DFT results

Compound & Symmetry & observed & Theory & Result \\
\hline
SrBi$_2$O$_6$ & P6$_3$/mcm & - & DD-r2SCANH with spin-orbit coupling & minimum direct energy gap less the fundamental gap with the dielectric-dependent hybrid DD-r²SCANH 0.25 eV \\
K2AuH4 & I4/mmm & - & DFT (r2SCAN) & net spin moment 0.00 μB per atom \\
uranium tetraboride & Pmmm & UB4 (P4/mbm): formation enthalpy = -245.7 kJ/mol (298 K) & DFT (PBE) & formation energy per atom -0.33 eV atom⁻¹ \\
Ni$_3$Fe$_2$SiO$_8$ & R$\bar{3}$m & - & DFT (r2SCAN) & crystal density 5.41 g/cm³; energy relative to the most stable decomposition products 31 meV/atom; E$_{coh}$ 5.36 eV atom⁻¹ \\
RbTlSe$_2$ & I4/mcm & - & hybrid DFT (HSE06) & theoretical smallest direct gap 1.96 eV \\
YTiB4 & P6/mmm, #191 & - & DFT (r2SCAN) & atomic volume 10.2 Å³ per atom \\
TlF3 & Fm-3m & TlF3 (Pnma): formation enthalpy = -136.9 kcal/mol (298 K) & hybrid DFT (HSE06) & formation energy per atom -1.37 eV atom⁻¹ \\
ScNbCo$_2$ & Fm$\bar{3}$m & - & DFT (r2SCAN) & net spin moment 0.51 μB per atom \\
SrP$_4$O$_{11}$ & P1 & - & DD-r2SCANH with spin-orbit coupling & minimum direct energy gap less the fundamental gap with the dielectric-dependent hybrid DD-r²SCANH 0.22 eV \\
Mn3TeO6 & R-3 & - & r2SCAN+rVV10 & formation energy per atom -1.73 eV atom⁻¹ \\
CsMnSb$_2$ & I4/mmm & - & DFT (PBE) & formation energy per atom -0.16 eV atom⁻¹ \\
Sr$_3$Ir$_4$Zn$_8$ & I4/mmm & - & r2SCAN+rVV10 & atomic volume 19.3 Å³ per atom \\